Crystal, Method, Result
metathesis reaction InF₃ + GeH₄ → InHF₂ + GeH₃F in the gas phase, ωB97X-D3(BJ), "internuclear separation of the reacting In–F bond in the first reactant 1.92 Å; Mayer bond order of the reacting In-F bond in the first reactant 0.91; Hirshfeld partial charge on the In atom of the first reactant 0.99 e; Ge–H bond length (reacting bond, second reactant) 1.53 Å; Mayer bond order of the reacting Ge-H bond in the second reactant 0.96; Hirshfeld charge on Ge in the second reactant 0.24 e"
gas-phase reaction InF₂I + HI → InFI₂ + HF, ωB97X-D3(BJ), "internuclear separation of the reacting In–F bond in the first reactant 1.93 Å; Mayer bond order of the reacting In-F bond in the first reactant 0.88; Hirshfeld partial charge on the In atom of the first reactant 0.76 e; H–I bond length (reacting bond, second reactant) 1.61 Å; Mayer bond order of the reacting H-I bond in the second reactant 0.99"
metathesis reaction InHF₂ + SiH₄ → InH₂F + SiH₃F in the gas phase, ωB97X-D3(BJ), "internuclear separation of the reacting In–F bond in the first reactant 1.94 Å; Mayer bond order of the reacting In-F bond in the first reactant 0.86; Hirshfeld partial charge on the In atom of the first reactant 0.80 e; Si–H bond length (reacting bond, second reactant) 1.48 Å; Mayer bond order of the reacting Si-H bond in the second reactant 0.96; Hirshfeld charge on Si in the second reactant 0.29 e"